Relaxed structures from a DFT study of a regular Si-O bond near the interface of amorphous Al2O3 on amorphous SiO2

They can include metastable forms and reference structures, such as a clean host or a free molecule. Learned potentials proposed many of the starting structures, and made any amorphous part.

A reaction's end (Al52HO148Si35, net moment 1 μB), relaxed in r2SCAN:
236
Lattice="11 0 0 0 11 0 0 0 24.3453" pbc="T T T"
Al 2.386 8.397 0.04
Al 5.348 0.988 0.134
Al 2.498 2.902 0.141
O 2.873 6.33 0.196
Si 7.124 7.41 0.244
O 1.047 1.942 0.365
Si 8.897 5.145 0.409
O 4.192 8.687 0.353
O 4.074 2.155 0.51
Al 5.995 4.81 0.581
O 2.388 10.281 0.593
Al 0.884 0.202 0.749
Al 10.516 2.798 0.84
O 7.647 4.34 1.135
O 9.438 1.526 1.169
O 6.064 6.537 1.173
Al 9.845 7.753 1.23
O 8.086 8.303 1.246
O 9.541 6.03 1.647
Al 3.839 9.991 1.612
O 5.135 0.179 1.739
O 1.856 7.984 1.689
O 2.632 3.699 1.766
Al 2.378 6.302 1.931
O 5.432 4.106 2.075
Al 4.167 2.946 2.181
O 10.914 3.531 2.397
O 0.62 10.848 2.495
Al 8.504 1.261 2.559
O 10.506 8.525 2.601
Al 7.404 9.087 2.83
O 7.493 10.829 2.779
Al 5.428 6.769 2.913
O 5.791 8.46 2.946
Al 1.253 9.174 2.872
Al 7.128 4.104 2.997
Al 10.315 5.136 2.992
O 1.182 5.526 2.953
O 7.082 2.265 3.095
Al 1.511 3.674 3.198
O 3.683 6.424 3.179
O 3.064 9.852 3.179
Al 5.924 0.855 3.26
O 4.418 1.986 3.629
O 8.756 4.371 3.689
Al 0.319 0.861 3.907
O 1.654 1.983 3.89
O 6.365 5.609 3.925
O 9.601 1.353 3.957
O 8.374 8.381 4.093
O 10.158 6.261 4.324
Al 10.187 7.988 4.333
O 2.762 4.055 4.433
O 0.975 8.529 4.507
Al 3.867 10.257 4.684
O 5.548 10.82 4.677
Al 3.028 5.742 4.778
Al 3.16 2.324 4.987
Al 9.127 5.186 5.348
Al 9.415 2.375 5.396
O 10.877 3.329 5.397
O 0.242 10.885 5.439
O 2.999 0.517 5.588
O 3.566 8.77 5.607
O 4.406 5.688 5.816
Al 6.217 5.933 5.761
Al 7.875 8.208 5.808
O 7.996 6.383 6.006
Al 1.875 8.307 5.958
O 8.378 3.64 6.061
O 1.994 6.568 6.128
O 7.961 10.034 6.114
Al 6.487 0.02 6.231
O 6.094 7.718 6.182
O 9.835 8.349 6.183
Al 9.686 10.419 6.419
Al 1.596 0.138 6.567
O 6.551 1.661 6.608
O 9.505 1.232 6.724
O 3.535 2.942 6.686
O 10.297 5.481 6.729
Al 4.706 8.504 6.914
Al 10.994 3.932 7.015
O 6.106 4.588 7.025
Al 7.114 3.158 7.154
Al 4.344 4.535 7.267
O 1.691 9.503 7.311
O 5.571 9.988 7.262
Al 9.82 6.909 7.626
O 1.268 1.436 7.695
O 1.564 4.223 7.677
Al 1.857 5.936 7.858
Al 2.525 2.788 8.248
O 10.074 10.488 8.18
Al 10.507 1.32 8.324
O 3.567 5.875 8.335
O 10.139 3.112 8.365
O 0.472 6.956 8.468
O 8.739 8.114 8.508
O 3.952 8.756 8.537
O 8.713 5.693 8.751
O 7.37 3.283 8.956
O 4.258 3.609 8.978
Al 2.351 9.364 9.034
Al 5.662 9.612 9.008
Al 8.88 9.707 9.223
Al 8.987 4.044 9.338
H 0.362 9.57 9.287
O 7.282 10.396 9.315
Al 7.72 6.988 9.4
O 6.2 7.918 9.628
O 5.027 0.128 9.726
Al 5.841 3.641 9.832
O 1.932 2.706 9.937
O 2.422 10.841 9.999
Al 3.734 5.324 10.131
O 10.825 1.027 10.167
O 1.772 5.428 10.151
Al 0.697 6.856 10.25
O 1.938 8.149 10.349
O 5.64 5.286 10.385
Al 6.646 0.651 10.514
Al 1.576 1.226 10.823
O 9.486 9.869 10.828
O 8.28 1.232 10.907
O 9.785 4.149 10.886
O 5.91 2.406 11.111
O 7.788 6.754 11.135
Al 4.011 10.812 11.124
Si 9.634 0.418 11.193
O 4.024 6.83 11.168
Al 5.871 6.963 11.239
O 10.335 7.253 11.183
Al 1.527 3.944 11.268
O 3.329 4.131 11.689
Si 2.96 7.955 11.664
O 3.714 9.303 11.902
O 5.813 10.91 11.946
O 3.08 0.966 12.087
Si 9.067 7.076 12.143
O 0.939 2.36 12.192
O 7.592 3.981 12.231
Si 9.176 4.287 12.383
Si 6.437 2.96 12.604
O 0.911 4.963 12.581
O 10.174 0.618 12.704
O 2.026 7.375 12.828
O 6.037 7.759 12.804
O 9.264 5.749 13.042
O 8.606 8.251 13.148
Si 10.78 2.001 13.311
O 5.314 3.863 13.342
Si 3.706 4.009 13.288
O 9.732 3.195 13.406
Si 6.104 0.238 13.505
O 6.865 1.687 13.511
Si 1.643 5.969 13.579
Si 3.247 1.088 13.72
Si 7.11 8.411 13.806
O 3.118 2.674 14.019
O 3.066 5.283 14.06
O 6.916 10.016 14.128
O 4.665 0.487 14.198
O 2.139 0.193 14.468
O 0.158 1.734 14.848
O 0.665 6.375 14.777
O 7.07 7.721 15.269
Si 1.058 0.626 15.597
O 0.226 10.374 16.138
Si 10.971 6.514 16.209
O 10.332 7.989 16.428
O 9.788 5.43 16.455
O 1.823 1.305 16.823
Si 6.868 7.836 16.86
O 5.395 7.277 17.234
Si 10.676 9.337 17.249
O 1.128 6.288 17.304
O 7.075 9.414 17.316
O 8.15 1.183 17.612
O 7.795 6.728 17.591
O 1.708 3.743 17.667
Si 8.838 5.517 17.775
O 3.203 8.32 17.913
O 8.19 4.012 17.976
O 9.435 9.968 18.046
Si 1.866 2.218 18.131
Si 7.955 10.583 18.082
Si 1.858 5.234 18.263
O 3.416 5.684 18.278
Si 4.215 7.106 18.29
O 0.711 8.988 18.424
Si 8.006 2.514 18.602
O 3.296 1.999 18.862
O 9.756 6.055 19.006
Si 2.2 8.987 18.983
O 0.741 1.719 19.212
O 6.518 2.281 19.239
O 2.624 10.501 19.251
O 7.284 10.761 19.561
O 1.119 5.209 19.717
O 4.715 7.264 19.843
Si 3.327 0.774 19.924
O 9.05 2.413 19.866
O 4.83 0.392 20.233
Si 6.332 0.943 20.16
Si 10.679 5.716 20.293
O 2.326 8.1 20.336
Si 0.793 1.38 20.815
O 9.729 4.683 21.089
Si 3.657 7.513 21.055
O 2.379 1.203 21.194
Si 9.58 3.114 21.243
O 10.96 0.085 21.278
O 0.002 6.812 21.4
O 0.073 2.586 21.607
O 6.628 1.331 21.67
O 3.366 6.186 21.916
O 4.293 8.623 22.044
O 9.914 8.952 22.13
O 8.564 2.82 22.461
Si 10.103 10.493 22.538
Si 0.016 7.859 22.614
O 8.67 0.206 22.735
Si 7.714 1.496 22.837
O 1.525 8.355 22.915
O 2.487 4.057 23.243
Si 3.424 5.356 23.298
Si 5.049 9.14 23.341
O 5.117 10.712 23.368
O 6.465 8.358 23.5
O 4.956 4.902 23.597
O 8.004 6.226 23.876
O 10.84 10.502 23.958
O 10.502 7.351 24.062
O 6.88 1.714 24.2
O 10.012 4.17 24.219

A reaction's end (Al52HO148Si35, net moment 1 μB), relaxed in r2SCAN:
236
Lattice="11 0 0 0 11 0 0 0 24.3453" pbc="T T T"
Al 2.385 8.407 0.045
Al 5.35 0.996 0.134
Al 2.497 2.906 0.144
O 2.872 6.337 0.2
Si 7.123 7.412 0.246
O 1.044 1.946 0.37
Si 8.895 5.148 0.412
O 4.191 8.695 0.357
O 4.072 2.159 0.511
Al 5.993 4.812 0.584
O 2.387 10.289 0.601
Al 0.882 0.207 0.76
Al 10.513 2.801 0.847
O 7.645 4.343 1.138
O 9.437 1.528 1.178
O 6.064 6.539 1.177
Al 9.846 7.758 1.231
O 8.087 8.307 1.246
O 9.541 6.034 1.647
Al 3.84 9.997 1.619
O 5.135 0.187 1.74
O 1.86 7.993 1.695
O 2.631 3.7 1.771
Al 2.378 6.31 1.934
O 5.43 4.106 2.078
Al 4.165 2.946 2.185
O 10.912 3.536 2.402
O 0.618 10.854 2.507
Al 8.503 1.263 2.569
O 10.511 8.524 2.604
Al 7.404 9.09 2.83
O 7.491 10.832 2.784
Al 5.427 6.773 2.915
O 5.79 8.465 2.944
Al 1.254 9.181 2.88
Al 7.126 4.106 3
Al 10.313 5.141 2.994
O 1.182 5.532 2.952
O 7.08 2.268 3.1
Al 1.51 3.678 3.201
O 3.682 6.431 3.183
O 3.064 9.861 3.187
Al 5.921 0.859 3.264
O 4.412 1.988 3.637
O 8.754 4.378 3.689
Al 0.317 0.866 3.921
O 1.652 1.989 3.897
O 6.362 5.611 3.927
O 9.597 1.353 3.968
O 8.376 8.377 4.087
O 10.161 6.261 4.329
Al 10.189 7.989 4.335
O 2.757 4.064 4.439
O 0.973 8.539 4.518
Al 3.859 10.271 4.694
O 5.543 10.825 4.681
Al 3.022 5.751 4.781
Al 3.152 2.331 4.996
Al 9.126 5.183 5.35
Al 9.405 2.369 5.41
O 10.869 3.318 5.41
O 0.242 10.888 5.454
O 2.989 0.524 5.605
O 3.553 8.787 5.624
O 4.401 5.703 5.82
Al 6.215 5.933 5.76
Al 7.88 8.21 5.801
O 7.997 6.383 6.012
Al 1.863 8.317 5.977
O 8.367 3.641 6.059
O 1.985 6.576 6.129
O 7.969 10.035 6.108
Al 6.497 0.026 6.226
O 6.098 7.724 6.158
O 9.833 8.342 6.184
Al 9.689 10.421 6.443
Al 1.587 0.145 6.589
O 6.548 1.665 6.61
O 9.489 1.229 6.739
O 3.524 2.951 6.693
O 10.293 5.474 6.732
Al 4.721 8.508 6.901
Al 10.985 3.924 7.026
O 6.094 4.591 7.026
Al 7.106 3.164 7.159
Al 4.331 4.544 7.269
O 5.589 9.988 7.256
O 1.677 9.507 7.352
Al 9.81 6.909 7.616
O 1.259 1.452 7.702
O 1.551 4.227 7.69
Al 1.839 5.941 7.855
O 10.119 10.475 8.188
Al 10.5 1.312 8.335
Al 2.513 2.794 8.263
O 3.548 5.881 8.334
O 10.124 3.109 8.373
O 0.458 6.969 8.456
O 8.752 8.119 8.518
O 3.988 8.747 8.531
O 8.709 5.694 8.757
O 7.356 3.297 8.961
O 4.242 3.618 8.981
Al 2.421 9.385 9.012
Al 5.7 9.614 8.998
Al 8.925 9.712 9.229
Al 8.98 4.045 9.348
O 7.313 10.397 9.315
Al 7.733 6.997 9.408
O 6.211 7.923 9.622
O 5.046 0.129 9.707
Al 5.825 3.656 9.834
O 1.914 2.707 9.952
O 2.433 10.868 9.952
Al 3.712 5.338 10.13
O 10.808 1.048 10.177
O 1.75 5.452 10.157
Al 0.674 6.879 10.235
O 1.888 8.214 10.305
O 5.614 5.298 10.394
Al 6.654 0.66 10.501
Al 1.557 1.213 10.84
O 9.494 9.888 10.847
O 8.271 1.258 10.895
O 9.788 4.158 10.895
O 5.899 2.419 11.109
O 7.774 6.754 11.142
O 3.996 6.873 11.127
Al 4.023 10.841 11.106
Si 9.62 0.441 11.201
Al 5.853 6.978 11.226
O 10.315 7.27 11.175
Al 1.505 3.949 11.269
Si 2.925 7.99 11.62
O 3.313 4.157 11.679
O 3.678 9.335 11.876
O 5.81 10.925 11.937
H 1.011 10.403 12.005
O 3.104 1.006 12.065
Si 9.051 7.092 12.143
O 0.925 2.36 12.211
O 7.592 3.994 12.225
Si 9.174 4.306 12.39
Si 6.431 2.978 12.596
O 0.898 4.962 12.591
O 10.106 0.659 12.73
O 1.983 7.389 12.769
O 6.012 7.782 12.788
O 9.258 5.771 13.046
O 8.584 8.269 13.142
Si 10.76 2.023 13.329
O 5.308 3.888 13.328
Si 3.701 4.042 13.275
O 9.728 3.231 13.43
Si 6.095 0.259 13.497
O 6.857 1.706 13.505
Si 1.631 5.991 13.559
Si 3.244 1.124 13.701
Si 7.086 8.428 13.796
O 3.111 2.708 14.009
O 3.066 5.327 14.036
O 6.897 10.031 14.123
O 4.656 0.515 14.188
O 2.129 0.228 14.44
O 0.67 6.413 14.765
O 0.139 1.743 14.865
O 7.045 7.732 15.256
Si 1.062 0.64 15.591
O 0.252 10.372 16.131
Si 10.977 6.528 16.2
O 9.798 5.439 16.444
O 10.333 7.999 16.429
O 1.835 1.314 16.814
Si 6.866 7.847 16.85
O 5.398 7.289 17.242
Si 10.685 9.347 17.245
O 1.137 6.294 17.29
O 7.084 9.424 17.303
O 8.149 1.196 17.6
O 7.801 6.737 17.569
O 1.71 3.75 17.666
Si 8.843 5.527 17.761
O 3.203 8.326 17.917
O 8.194 4.023 17.965
O 9.444 9.991 18.032
Si 1.871 2.224 18.126
Si 7.96 10.596 18.069
Si 1.86 5.243 18.257
O 3.418 5.691 18.276
Si 4.216 7.114 18.294
O 0.712 8.994 18.427
Si 8.009 2.526 18.592
O 3.302 2.006 18.856
O 9.756 6.069 18.995
Si 2.2 8.995 18.987
O 0.748 1.72 19.206
O 6.523 2.292 19.233
O 2.625 10.509 19.253
O 7.289 10.771 19.548
O 1.118 5.225 19.709
O 4.713 7.269 19.848
Si 3.332 0.782 19.921
O 9.055 2.423 19.853
O 4.835 0.4 20.225
Si 6.337 0.951 20.151
Si 10.677 5.73 20.285
O 2.325 8.108 20.34
Si 0.799 1.39 20.812
O 9.727 4.695 21.078
Si 3.655 7.519 21.06
O 2.385 1.217 21.19
Si 9.582 3.124 21.232
O 10.969 0.097 21.287
O -0.001 6.822 21.397
O 0.077 2.601 21.595
O 6.634 1.332 21.662
O 3.362 6.192 21.92
O 4.291 8.629 22.048
O 9.917 8.963 22.131
O 8.566 2.829 22.45
Si 10.108 10.503 22.544
Si 0.016 7.866 22.614
O 8.677 0.218 22.739
Si 7.716 1.506 22.831
O 1.525 8.36 22.918
O 2.484 4.063 23.249
Si 3.421 5.361 23.303
Si 5.049 9.146 23.345
O 5.122 10.718 23.369
O 6.464 8.361 23.503
O 4.954 4.907 23.6
O 8.003 6.229 23.878
O 10.841 10.505 23.967
O 10.5 7.356 24.061
O 6.878 1.727 24.192
O 10.008 4.17 24.222

A reaction's end (Al52HO148Si35, net moment 1 μB), relaxed in r2SCAN:
236
Lattice="11 0 0 0 11 0 0 0 24.3453" pbc="T T T"
Al 2.385 8.469 0.033
Al 5.362 1.028 0.121
Al 2.505 2.931 0.112
O 2.869 6.382 0.187
Si 7.144 7.481 0.236
O 1.038 1.984 0.322
O 4.191 8.755 0.327
Si 8.9 5.211 0.405
O 4.093 2.202 0.48
Al 5.991 4.881 0.571
O 2.381 10.347 0.568
Al 0.86 0.247 0.724
Al 10.515 2.851 0.811
O 7.643 4.398 1.109
O 9.458 1.561 1.156
O 6.083 6.603 1.16
Al 9.865 7.802 1.248
O 8.112 8.37 1.236
Al 3.825 10.052 1.599
O 5.139 0.218 1.72
O 2.637 3.728 1.726
O 9.528 6.085 1.654
O 1.885 8.066 1.693
Al 2.387 6.378 1.917
O 5.43 4.173 2.061
Al 4.177 2.999 2.155
O 10.919 3.58 2.373
Al 8.501 1.324 2.542
O 0.614 10.904 2.475
O 10.537 8.562 2.617
Al 7.427 9.143 2.828
O 7.501 10.886 2.773
O 1.19 5.576 2.909
Al 5.447 6.825 2.901
O 5.817 8.511 2.943
Al 1.263 9.238 2.898
Al 7.132 4.157 2.982
Al 10.324 5.185 2.979
O 7.075 2.322 3.061
O 3.702 6.484 3.149
Al 5.926 0.902 3.241
Al 1.529 3.73 3.152
O 3.067 9.924 3.175
O 4.429 2.034 3.599
O 8.763 4.42 3.671
Al 0.302 0.946 3.864
O 9.589 1.444 3.94
O 1.653 2.051 3.864
O 6.378 5.659 3.914
O 8.402 8.431 4.083
O 10.176 6.301 4.318
O 2.808 4.108 4.366
Al 10.22 8.031 4.352
O 0.987 8.62 4.548
Al 3.048 5.792 4.738
Al 3.864 10.324 4.685
O 5.551 10.874 4.668
Al 3.176 2.399 4.953
Al 9.129 5.225 5.331
Al 9.429 2.429 5.408
O 10.898 3.364 5.433
O 0.217 10.997 5.403
O 3.016 0.62 5.558
O 3.573 8.841 5.619
Al 6.231 5.981 5.75
O 4.416 5.758 5.801
Al 7.896 8.259 5.792
O 8.357 3.681 6.037
O 8.008 6.43 6
O 1.961 6.574 6.001
Al 1.886 8.353 6.021
O 7.976 10.088 6.097
Al 6.497 0.069 6.216
O 6.117 7.769 6.16
O 9.834 8.385 6.196
Al 9.698 10.479 6.419
Al 1.579 0.301 6.501
O 6.524 1.705 6.62
O 9.476 1.287 6.737
O 3.517 3.036 6.669
O 10.269 5.513 6.716
Al 4.734 8.545 6.893
Al 0.033 4.007 7.038
O 6.106 4.638 7.02
Al 7.105 3.202 7.146
Al 4.344 4.606 7.25
O 1.686 9.713 7.252
O 5.609 10.024 7.261
Al 9.762 6.908 7.63
O 1.252 1.567 7.668
O 1.58 4.372 7.725
Al 1.894 6.147 7.796
Al 2.512 2.897 8.235
O 10.112 10.528 8.168
Al 10.5 1.37 8.307
O 3.598 5.917 8.336
O 10.142 3.171 8.373
O 8.733 8.143 8.529
O 0.332 6.838 8.589
O 4.046 8.78 8.564
O 8.644 5.717 8.744
Al 2.4 9.312 8.839
O 7.355 3.303 8.965
O 4.258 3.659 8.993
Al 5.709 9.631 9.002
Al 8.937 9.741 9.203
Al 8.965 4.081 9.326
O 7.32 10.407 9.343
Al 7.724 7.031 9.437
O 5.029 0.123 9.733
O 6.213 7.943 9.688
O 1.982 2.698 9.942
Al 5.833 3.647 9.86
O 2.354 10.701 9.988
Al 3.74 5.334 10.101
O 10.828 1.072 10.158
O 1.835 5.406 10.254
Al 0.575 6.622 10.315
O 5.619 5.293 10.442
Al 6.652 0.641 10.538
O 1.7 8.181 10.617
Al 1.587 1.198 10.771
O 9.598 9.864 10.8
O 9.758 4.241 10.881
O 8.291 1.201 10.958
H 1.04 8.804 10.992
O 5.908 2.384 11.128
O 3.975 6.882 11.127
Al 3.991 10.748 11.093
Si 9.67 0.416 11.191
O 7.79 6.745 11.171
Al 1.617 3.902 11.327
Al 5.864 6.961 11.253
O 10.348 7.246 11.32
O 3.384 4.101 11.754
Si 2.978 7.918 11.842
O 5.816 10.844 11.941
O 3.074 0.93 12.033
O 3.647 9.311 12
O 0.972 2.347 12.183
O 7.583 3.938 12.241
Si 9.036 7.047 12.218
Si 9.156 4.275 12.388
Si 6.44 2.909 12.63
O 0.945 4.952 12.615
O 10.236 0.589 12.699
O 5.994 7.706 12.849
O 2.123 7.331 13.041
O 9.223 5.713 13.106
O 8.563 8.228 13.203
Si 10.813 1.988 13.299
Si 3.736 3.94 13.348
O 9.741 3.16 13.364
O 5.34 3.795 13.421
Si 6.079 0.179 13.503
O 6.856 1.619 13.517
Si 3.22 1.018 13.675
Si 1.67 5.886 13.686
Si 7.065 8.365 13.86
O 3.114 2.592 14.019
O 4.628 0.416 14.17
O 3.079 5.18 14.161
O 6.867 9.966 14.169
O 2.084 0.129 14.393
O 0.187 1.755 14.842
O 0.667 6.274 14.861
O 7.047 7.68 15.322
Si 1.064 0.61 15.565
O 0.178 10.408 16.134
Si 10.976 6.482 16.286
O 9.763 5.436 16.515
O 10.392 7.984 16.459
O 1.915 1.268 16.748
Si 6.839 7.804 16.916
O 5.381 7.184 17.254
Si 10.672 9.36 17.258
O 1.107 6.229 17.397
O 7.02 9.389 17.365
O 8.135 1.161 17.624
O 1.632 3.663 17.703
O 7.799 6.741 17.669
Si 8.824 5.51 17.841
O 3.123 8.141 17.841
O 8.172 4.005 17.995
O 9.396 9.931 18.044
Si 1.861 2.126 18.099
Si 7.923 10.565 18.106
Si 1.834 5.142 18.323
O 3.406 5.556 18.319
Si 4.182 6.994 18.288
O 0.734 9.098 18.432
Si 8.002 2.502 18.608
O 3.268 1.976 18.891
Si 2.244 8.957 18.912
O 2.883 10.414 19.049
O 0.726 1.489 19.097
O 9.746 6.012 19.084
O 6.51 2.284 19.233
O 7.268 10.767 19.59
O 1.104 5.128 19.777
O 4.679 7.245 19.825
Si 3.353 0.695 19.886
O 9.056 2.4 19.863
Si 6.349 0.976 20.196
O 4.845 0.46 20.346
O 2.325 8.154 20.32
Si 10.675 5.654 20.366
Si 0.752 1.259 20.722
Si 3.647 7.552 21.049
O 2.304 0.938 21.117
Si 9.666 3.044 21.236
O 9.709 4.63 21.165
O 10.749 0.129 21.262
O 0.222 2.612 21.415
O 0.042 6.742 21.467
O 6.721 1.434 21.669
O 3.343 6.235 21.913
O 4.323 8.662 22.009
O 9.934 8.896 22.121
O 8.834 2.583 22.535
Si 0.058 7.843 22.633
Si 10.022 10.439 22.552
O 8.529 10.997 22.824
Si 7.767 1.417 22.883
O 1.556 8.391 22.89
O 2.496 4.097 23.225
Si 3.418 5.405 23.294
Si 5.057 9.195 23.317
O 5.133 10.769 23.331
O 6.474 8.419 23.493
O 4.958 4.968 23.583
O 8.033 6.305 23.864
O 10.828 10.52 23.931
O 10.575 7.384 24.106
O 6.912 1.728 24.214
O 10.011 4.237 24.209

A reaction's end (Al52HO148Si35, net moment 1 μB), relaxed in HSE06:
236
Lattice="11 0 0 0 11 0 0 0 24.3453" pbc="T T T"
Al 5.354 1.004 0.129
Al 2.37 8.418 0.056
Al 2.495 2.906 0.154
O 2.872 6.338 0.216
Si 7.114 7.416 0.269
O 1.038 1.954 0.379
Si 8.88 5.15 0.426
O 4.172 8.717 0.362
O 4.074 2.162 0.514
Al 5.984 4.823 0.601
O 2.357 10.294 0.61
Al 0.853 0.218 0.771
Al 10.508 2.804 0.862
O 9.453 1.519 1.206
O 7.632 4.353 1.155
O 6.053 6.546 1.194
Al 9.84 7.757 1.238
O 8.083 8.303 1.265
O 9.545 6.032 1.649
Al 3.816 10.026 1.611
O 5.13 0.197 1.738
O 1.859 7.997 1.705
O 2.631 3.688 1.78
Al 2.381 6.319 1.946
O 5.426 4.104 2.088
Al 4.164 2.942 2.19
O 10.913 3.542 2.41
O 0.609 10.86 2.521
Al 8.501 1.262 2.585
O 10.513 8.522 2.606
Al 7.404 9.092 2.846
O 7.484 10.835 2.791
Al 5.427 6.773 2.933
Al 1.25 9.188 2.884
Al 7.121 4.108 3.008
Al 10.313 5.142 2.998
O 1.185 5.531 2.953
O 5.802 8.456 2.97
O 7.077 2.268 3.102
Al 1.512 3.683 3.204
O 3.681 6.434 3.194
O 3.062 9.876 3.186
Al 5.918 0.861 3.264
O 4.405 1.985 3.64
O 8.749 4.383 3.692
Al 0.312 0.874 3.934
O 1.644 1.998 3.91
O 6.357 5.605 3.935
O 9.591 1.353 3.983
O 8.387 8.39 4.096
O 10.16 6.262 4.329
Al 10.191 7.99 4.34
O 2.759 4.066 4.442
O 0.972 8.548 4.522
Al 3.856 10.287 4.692
O 5.54 10.835 4.686
Al 3.028 5.75 4.787
Al 3.145 2.336 4.999
Al 9.403 2.374 5.42
O 10.86 3.327 5.414
Al 9.126 5.185 5.351
O 0.239 10.892 5.463
O 2.982 0.531 5.607
O 3.556 8.803 5.622
O 4.402 5.707 5.827
Al 6.216 5.935 5.765
Al 7.887 8.21 5.806
O 7.995 6.384 6.009
Al 1.871 8.326 5.975
O 8.367 3.646 6.065
O 1.993 6.586 6.128
O 7.971 10.036 6.112
Al 6.502 0.028 6.228
O 6.103 7.725 6.164
O 9.831 8.339 6.188
Al 9.687 10.429 6.446
Al 1.584 0.148 6.595
O 6.562 1.664 6.609
O 9.492 1.234 6.743
O 3.517 2.957 6.696
O 10.292 5.48 6.731
Al 4.729 8.521 6.892
Al 10.972 3.927 7.03
O 6.09 4.587 7.018
Al 7.105 3.166 7.158
Al 4.33 4.544 7.271
O 5.597 9.993 7.26
O 1.687 9.51 7.354
Al 9.813 6.91 7.62
O 1.258 1.455 7.705
O 1.54 4.229 7.689
Al 1.836 5.94 7.848
O 10.113 10.482 8.187
Al 10.5 1.315 8.333
Al 2.506 2.804 8.259
O 3.539 5.871 8.333
O 10.118 3.111 8.376
O 0.46 6.959 8.461
O 8.76 8.12 8.521
O 3.996 8.745 8.521
O 8.711 5.7 8.753
O 7.351 3.306 8.956
O 4.246 3.62 8.982
Al 2.433 9.382 9.012
Al 5.703 9.603 8.999
Al 8.926 9.713 9.229
Al 8.972 4.051 9.344
O 7.311 10.38 9.325
Al 7.741 7.001 9.409
O 6.216 7.913 9.617
O 5.051 0.114 9.713
Al 5.826 3.653 9.837
O 1.924 2.707 9.951
O 2.435 10.861 9.954
Al 3.715 5.33 10.122
O 10.815 1.043 10.172
O 1.755 5.444 10.165
Al 0.68 6.871 10.239
O 1.896 8.204 10.298
O 5.615 5.292 10.392
Al 6.653 0.644 10.506
Al 1.563 1.213 10.83
O 9.504 9.889 10.84
O 8.273 1.244 10.877
O 9.762 4.159 10.893
O 5.91 2.414 11.109
O 7.779 6.751 11.137
O 4.002 6.863 11.115
Al 4.02 10.831 11.104
Si 9.623 0.44 11.19
Al 5.856 6.968 11.216
O 10.32 7.265 11.178
Al 1.524 3.944 11.274
Si 2.933 7.976 11.609
O 3.324 4.15 11.682
O 3.687 9.319 11.86
O 5.801 10.924 11.939
O 3.093 0.984 12.068
Si 9.054 7.085 12.14
H 0.987 10.302 12.068
O 0.928 2.353 12.201
O 7.589 3.984 12.251
Si 9.168 4.302 12.391
Si 6.431 2.964 12.602
O 0.912 4.952 12.593
O 10.1 0.664 12.716
O 1.997 7.375 12.759
O 6.013 7.766 12.777
O 9.259 5.765 13.041
O 8.577 8.255 13.142
Si 10.762 2.019 13.316
O 5.308 3.869 13.335
Si 3.706 4.03 13.277
O 9.74 3.232 13.424
Si 6.088 0.248 13.498
O 6.853 1.691 13.507
Si 1.645 5.982 13.556
Si 3.243 1.112 13.7
Si 7.078 8.413 13.788
O 3.113 2.695 14
O 3.074 5.315 14.037
O 6.888 10.015 14.112
O 4.653 0.505 14.189
O 2.134 0.22 14.446
O 0.138 1.73 14.848
O 0.687 6.413 14.76
O 7.021 7.724 15.247
Si 1.063 0.642 15.586
O 0.264 10.377 16.14
Si 10.994 6.53 16.193
O 9.813 5.445 16.435
O 10.359 8.002 16.423
O 1.832 1.337 16.796
Si 6.864 7.841 16.842
Si 10.699 9.347 17.246
O 1.151 6.293 17.28
O 5.403 7.29 17.26
O 7.097 9.416 17.286
O 7.803 6.728 17.544
O 8.156 1.189 17.578
O 1.708 3.758 17.68
Si 8.847 5.524 17.741
O 8.2 4.018 17.928
O 3.214 8.324 17.933
O 9.45 9.985 18.021
Si 7.968 10.591 18.048
Si 1.874 2.229 18.116
Si 1.862 5.251 18.26
O 3.42 5.692 18.286
Si 4.221 7.11 18.309
O 0.723 8.995 18.429
Si 8.016 2.524 18.561
O 3.306 2.009 18.836
O 9.744 6.064 18.984
Si 2.21 8.997 18.994
O 0.758 1.709 19.191
O 6.533 2.291 19.205
O 2.63 10.513 19.247
O 7.287 10.77 19.519
O 1.109 5.252 19.703
O 9.062 2.434 19.819
Si 3.335 0.79 19.902
O 4.715 7.256 19.862
Si 6.341 0.952 20.119
O 4.838 0.409 20.197
Si 10.664 5.741 20.277
O 2.34 8.122 20.352
Si 0.808 1.398 20.797
O 9.72 4.698 21.062
Si 3.661 7.518 21.072
O 2.394 1.23 21.171
Si 9.583 3.127 21.2
O 10.981 0.115 21.293
O 10.975 6.829 21.395
O 6.637 1.324 21.632
O 0.082 2.617 21.556
O 3.364 6.197 21.937
O 4.303 8.623 22.059
O 9.926 8.979 22.117
O 8.57 2.819 22.413
Si 10.112 10.514 22.537
Si 0.001 7.87 22.615
O 8.678 0.221 22.724
Si 7.715 1.504 22.8
O 1.511 8.346 22.933
O 2.488 4.068 23.265
Si 3.421 5.367 23.319
Si 5.043 9.152 23.357
O 5.11 10.723 23.375
O 6.455 8.372 23.535
O 4.951 4.914 23.616
O 7.984 6.229 23.898
O 10.832 10.517 23.963
O 10.466 7.371 24.056
O 6.879 1.727 24.159
O 9.976 4.158 24.236
